Compound  Symmetry  Case  Functional  Remark  Result
a-Si3N4 with an areal density of 4.3 per nm² for NH2 and 4.3 per nm² for NH  -  reaction [CH3O3S]* + MoO2Cl2 → Cl* + [CH3O3S]MoO2Cl at a full inhibitor layer of methanesulfonic acid (bound by MeSO3H + NH2* → CH3SO3* + NH3; 3.4 per nm²), less one molecule per cell,, surface cell area 1.16 nm², p = 10 Pa  transition-state theory on ωB97M-V//r2SCAN+rVV10  not checked against measurements; its edge-sharing tetrahedra may be unusually reactive; one patch of a glass that a learned potential made; the slab has a lower form; with estimated vibrations  log10 of the first-order rate constant for reaction of the adsorbed species, in s⁻¹, at 400 °C -4.6
monoclinic ZrO2  P21/c  vacancy of O, on the O site with 3 Zr neighbours at a mean 2.09 Å, net spin 0 μB at charge +2 and 1 μB at charge +1  r²SCAN  from an extrapolated curve; such barriers missed their lab check, and real ones can be far lower  classical barrier for electron capture at charge state +2 (configuration-coordinate diagram) 0.02 eV
pair of Ga2S3 monolayers isostructural with α-In2Se3 and stacked fourfold side to fourfold side as AcBbA (lower) and BcCaB (upper)  -  bottom-up stacking notation, uppercase anions  r2SCAN+rVV10  not checked against measurements  VBM vs. upper vacuum level (at 0.31 of Γ→M) -7.159 eV; share of the VBM partial charge density in layer 1 from the bottom 7 %; share of the VBM partial charge density in layer 2 from the bottom 93 %; CBM with respect to the top-surface vacuum level (at 0.96 of the distance from Γ to M) -5.075 eV; layer 1 character of the conduction-band minimum (bottom layer = 1) 59 %; layer 2 character of the conduction-band minimum (bottom layer = 1) 41 %
hydroxylated m-HfO2(-111) slab with 2.3 singly coordinated and 2.3 bridge-bonded OH groups per nm² of surface  -  surface O atom (bonded to H and 2 Hf, and to Hf of the adsorbate; 0.5 Å below the adsorbate-free surface's top heavy atom) beside reacted HfI4 (split into HfI3 (on Hf and O) and I (on Hf)), areal coverage of 0.76 per square nanometer  r2SCAN on r2SCAN+rVV10 geometries  other products may be lower  ground-state q_Bader(O) -1.35 e; atoms-in-molecules (AIM) charge on O with the core vacancy present and its charge counted -0.87 e